Calculated properties

Crystal  Space group  Theory  Atomic volume [Å³/atom]
Pb2Sn2SeTe3  R-3m, No. 166  MACE-MPA-0 (machine-learned potential)  33